Simulation summary

Calculations on Pb₂Mn₂Si₂O₉ (Pca2₁) with r2SCAN+U yield an enthalpy of formation of -2.3 eV atom⁻¹.

Calculations on a Pb₆UO₁₂(101̄1) slab (R3) with r2SCAN yield a surface energy σ of 0.4 J/m².

Calculations on the (100) surface of osarsite (OsAsS) (P21/c) with r2SCAN yield a surface energy σ of 1.5 J/m².

Calculations on Nb₅MoB₁₂ (P6/mmm) with r2SCAN yield a modulus of rigidity of 198 GPa and a Young's modulus of 487 GPa.